crystal & space group & system & theory & result \\
\hline
MnNi4In & No. 216 & transition: Curie & PBE linear response & Curie-Weiss temperature by linear response 730 K; magnon bandwidth by linear response 91 meV \\
CaPtAl2 & No. 63 & - & DFT-r2SCAN & volume 20.0 Å³/atom \\
LiMgGeSe3 & No. 162 & - & HSEsol & formation energy -1.01 eV/atom \\
NbMnAl & No. 189 & - & DFT-r2SCAN & magnetic moment 0.85 μB/atom \\
Ti6AlGe & No. 123 & - & DFT-r2SCAN & formation energy -0.33 eV/atom \\
LuZr2Co & No. 63 & - & DFT-PBEsol & density 8.60 g/cm³; states at Fermi level 1.07 per eV per atom \\
K2LiRhCl6 & Fm-3m & - & an optimally tuned hybrid (PBE-based, with a spin-orbit correction) & calculated excess of the least direct gap over the band gap, by the optimally tuned hybrid 0.00 eV \\
TlCuTiF7 & No. 4 & - & r2SCAN+U & formation energy -2.77 eV/atom \\
Cs3CuCoO5 & P-1 & - & DFT-r2SCAN & largest atomic moment 1.87 μB; magnetisation 0.00 T; lead of parallel spins over the best other order -2 meV per magnetic atom \\
Na2CuNiO4 & No. 2 & - & r2SCAN+U & volume 9.9 Å³/atom \\
Li5CuS3 & No. 66 & - & DFT-r2SCAN & density 2.40 g/cm³; energy above competing phases 18 meV/atom; cohesive energy 3.57 eV/atom \\
SrIrGe3 & No. 107 & - & DFT-r2SCAN & density 8.16 g/cm³; energy above competing phases -44 meV/atom; cohesive energy 4.69 eV/atom; states at Fermi level 0.32 per eV per atom \\